Relaxed structures from a DFT study of CH3NC(CH3)NCH2 adsorbed on Ni/Si-terminated NiSi(010) (axes b < a < c)

They can include metastable forms and reference structures, such as a clean host or a free molecule. Learned potentials proposed many of the starting structures, and made any amorphous part.

A slab (C4H8N2Ni40Si40), relaxed in rev-vdW-DF2 with the first 32 atoms held:
94
Lattice="11.2008 0 0 -5.6004 10.3126 0 0 0 25" pbc="T T F"
Ni 1.742 0.04 6
Ni 7.342 0.04 6
Si -0.473 0.931 6
Si 5.128 0.931 6
Ni 1.058 2.618 6
Ni 6.659 2.618 6
Si 3.273 3.509 6
Si 8.873 3.509 6
Ni 1.742 5.196 6
Ni 7.343 5.196 6
Si -0.473 6.087 6
Si 5.128 6.087 6
Ni 1.058 7.774 6
Ni 6.659 7.774 6
Si -2.328 8.666 6
Si 3.273 8.666 6
Si 2.328 1.647 7.682
Si 7.928 1.647 7.682
Ni -1.058 2.538 7.682
Ni 4.542 2.538 7.682
Si 0.473 4.225 7.682
Si 6.073 4.225 7.682
Ni -1.742 5.117 7.682
Ni 3.858 5.117 7.682
Si -3.273 6.803 7.682
Si 2.328 6.803 7.682
Ni -1.058 7.695 7.682
Ni 4.542 7.695 7.682
Si 0.473 9.382 7.682
Si 6.073 9.382 7.682
Ni -1.742 10.273 7.682
Ni 3.858 10.273 7.682
Si -0.467 0.937 9.349
Si 5.165 0.934 9.322
Si 3.231 3.531 9.303
Ni 1.731 5.218 9.341
Si 5.132 6.125 9.342
Si -2.345 8.646 9.349
Ni 1.723 0.033 9.39
Ni 7.358 0.044 9.371
Ni 1.038 2.636 9.356
Ni 6.685 2.644 9.364
Si 8.902 3.536 9.366
Ni 7.367 5.21 9.354
Si -0.493 6.072 9.383
Ni 1.057 7.772 9.383
Ni 6.659 7.784 9.365
Si 3.278 8.655 9.37
Ni 4.532 2.563 10.896
Si 2.394 1.677 10.974
Si 7.985 1.683 11.026
Si 6.038 4.269 10.98
Ni 3.869 5.128 10.97
Si -3.245 6.758 11.05
Si 2.345 6.791 11.046
Ni -1.075 7.659 11.046
Si 0.387 9.376 10.988
Ni -1.755 10.262 10.957
Ni 3.876 10.287 11.032
Ni -1.054 2.555 11.057
Si 0.489 4.234 11.053
Ni 4.495 7.692 11.118
Si 6.034 9.345 11.07
Ni -1.687 5.088 11.162
Ni 6.575 2.661 12.448
Ni 1.769 0.097 12.496
Ni 7.209 0.136 12.453
Ni 1.181 2.669 12.519
Ni 1.098 7.866 12.529
Si -0.351 0.986 12.612
Si 5.077 0.97 12.638
Ni 1.806 5.212 12.586
Ni 7.327 5.171 12.569
Ni 6.673 7.762 12.56
Si 3.323 3.476 12.675
Si 5.211 6.013 12.663
Si -0.307 6.102 12.712
Si -2.422 8.645 12.656
Si 3.2 8.841 12.7
Si 8.757 3.393 12.776
N 9.863 1.156 14.16
C 9.495 2.564 14.413
N 3.826 9.195 14.43
H -0.818 3.14 14.73
H 3.689 7.135 14.793
C 9.467 0.14 14.933
H 8.72 2.633 15.188
C 3.656 8.072 15.366
H 2.689 8.112 15.892
H 4.479 8.044 16.096
C 9.059 0.384 16.357
H 7.963 0.307 16.461
H 9.381 1.371 16.701
H 3.9 9.94 17.017

A slab (C4H8N2Ni40Si40), relaxed in rev-vdW-DF2 with the first 32 atoms held:
94
Lattice="11.2008 0 0 -5.6004 10.3126 0 0 0 25" pbc="T T F"
Ni 1.742 0.04 6
Ni 7.342 0.04 6
Si -0.473 0.931 6
Si 5.128 0.931 6
Ni 1.058 2.618 6
Ni 6.659 2.618 6
Si 3.273 3.509 6
Si 8.873 3.509 6
Ni 1.742 5.196 6
Ni 7.343 5.196 6
Si -0.473 6.087 6
Si 5.128 6.087 6
Ni 1.058 7.774 6
Ni 6.659 7.774 6
Si -2.328 8.666 6
Si 3.273 8.666 6
Si 2.328 1.647 7.682
Si 7.928 1.647 7.682
Ni -1.058 2.538 7.682
Ni 4.542 2.538 7.682
Si 0.473 4.225 7.682
Si 6.073 4.225 7.682
Ni -1.742 5.117 7.682
Ni 3.858 5.117 7.682
Si -3.273 6.803 7.682
Si 2.328 6.803 7.682
Ni -1.058 7.695 7.682
Ni 4.542 7.695 7.682
Si 0.473 9.382 7.682
Si 6.073 9.382 7.682
Ni -1.742 10.273 7.682
Ni 3.858 10.273 7.682
Si -0.43 0.958 9.302
Ni 1.072 2.643 9.338
Si 8.87 3.544 9.342
Si 5.145 6.073 9.348
Ni 1.045 7.777 9.349
Si -2.337 8.675 9.343
Si 3.236 8.666 9.322
Ni 1.765 0.058 9.363
Ni 7.316 0.06 9.373
Si 5.096 0.96 9.374
Ni 6.636 2.633 9.357
Si 3.295 3.491 9.386
Ni 1.748 5.188 9.382
Ni 7.342 5.205 9.371
Si -0.467 6.065 9.356
Ni 6.679 7.775 9.394
Ni 3.87 10.3 10.895
Si 7.977 1.694 10.978
Ni -1.065 2.55 10.968
Si 6.032 4.181 11.041
Ni 3.865 5.089 11.044
Si 2.399 6.803 10.989
Ni -1.068 7.684 10.986
Ni 4.545 7.684 10.961
Si 0.415 9.378 11.015
Si 6.007 9.417 10.982
Si 2.295 1.662 11.063
Si 0.456 4.219 11.05
Ni -1.694 5.116 11.096
Si -3.223 6.777 11.081
Ni -1.74 10.296 11.084
Ni 4.476 2.51 11.177
Ni 7.416 0.071 12.428
Ni 1.629 0.09 12.54
Ni 6.684 2.597 12.546
Ni 7.325 5.173 12.545
Ni 1.695 5.299 12.542
Ni 6.621 7.837 12.489
Ni 1.197 7.867 12.479
Ni 0.977 2.643 12.599
Si 5.224 6.066 12.641
Si -2.444 8.725 12.597
Si 5.249 0.813 12.734
Si 10.683 0.89 12.673
Si 8.81 3.448 12.674
Si 3.087 3.532 12.719
Si -0.411 6.244 12.732
Si 3.336 8.716 12.656
N -1.478 8.398 14.129
C -1.265 6.954 14.377
N 4.764 0.314 14.474
H -2.228 6.456 14.578
H 5.168 2.325 14.907
C -1.018 9.369 14.933
H -0.583 6.784 15.218
C 5.05 1.378 15.453
H 5.983 1.19 16.006
H 4.213 1.498 16.157
C -0.673 9.057 16.36
H 0.422 9.035 16.496
H -1.09 8.095 16.671
H -1.068 9.833 17.028

A slab (C4H8N2Ni40Si40), relaxed in rev-vdW-DF2 with the first 32 atoms held:
94
Lattice="11.2008 0 0 -5.6004 10.3126 0 0 0 25" pbc="T T F"
Ni 1.742 0.04 6
Ni 7.342 0.04 6
Si -0.473 0.931 6
Si 5.128 0.931 6
Ni 1.058 2.618 6
Ni 6.659 2.618 6
Si 3.273 3.509 6
Si 8.873 3.509 6
Ni 1.742 5.196 6
Ni 7.343 5.196 6
Si -0.473 6.087 6
Si 5.128 6.087 6
Ni 1.058 7.774 6
Ni 6.659 7.774 6
Si -2.328 8.666 6
Si 3.273 8.666 6
Si 2.328 1.647 7.682
Si 7.928 1.647 7.682
Ni -1.058 2.538 7.682
Ni 4.542 2.538 7.682
Si 0.473 4.225 7.682
Si 6.073 4.225 7.682
Ni -1.742 5.117 7.682
Ni 3.858 5.117 7.682
Si -3.273 6.803 7.682
Si 2.328 6.803 7.682
Ni -1.058 7.695 7.682
Ni 4.542 7.695 7.682
Si 0.473 9.382 7.682
Si 6.073 9.382 7.682
Ni -1.742 10.273 7.682
Ni 3.858 10.273 7.682
Ni 7.361 0.047 9.34
Si 8.849 3.508 9.341
Ni 1.76 5.2 9.348
Si -0.43 6.1 9.309
Si 5.127 6.102 9.342
Ni 1.07 7.803 9.333
Ni 6.636 7.795 9.34
Si -2.366 8.684 9.314
Ni 1.734 0.045 9.39
Si -0.454 0.908 9.352
Si 5.129 0.954 9.357
Ni 1.07 2.615 9.391
Ni 6.655 2.623 9.369
Si 3.275 3.495 9.363
Ni 7.321 5.215 9.393
Si 3.29 8.671 9.365
Ni -1.731 5.151 10.922
Ni -1.077 7.727 10.919
Si 7.975 1.595 11.026
Ni -1.045 2.51 10.996
Si 0.405 4.248 10.99
Si 6.037 4.186 11.045
Ni 3.85 5.126 11.007
Si 2.311 6.811 11.033
Si -3.277 6.891 11.048
Si 0.466 9.396 11.007
Ni -1.716 10.277 11.011
Si 2.359 1.641 11.072
Ni 4.493 2.549 11.114
Ni 4.512 7.685 11.087
Si 6.131 9.263 11.143
Ni 3.918 10.248 11.063
Ni 7.445 5.206 12.421
Ni 6.702 2.612 12.531
Ni 1.1 2.728 12.539
Ni 1.583 5.294 12.52
Si 5.291 6.039 12.542
Ni 1.818 0.048 12.6
Ni 7.317 0.059 12.585
Si -0.289 0.936 12.617
Si 8.829 3.464 12.611
Ni 0.981 7.812 12.554
Si 5.202 0.907 12.672
Si -0.563 6.123 12.666
Si -2.298 8.608 12.685
Si 3.129 8.637 12.669
Si 3.212 3.704 12.771
Ni 6.737 7.749 12.87
N 4.749 5.634 14.19
C 4.034 4.372 14.445
N 6.012 7.484 14.727
H 4.71 3.615 14.883
H 3.19 4.532 15.138
C 5.253 6.478 15.136
H -4.308 9.316 15.225
C 6.481 8.439 15.734
H -3.922 8.003 16.361
H 5.663 8.782 16.39
C 4.922 6.263 16.583
H 4.474 5.279 16.749
H 4.21 7.029 16.93
H 5.824 6.348 17.204
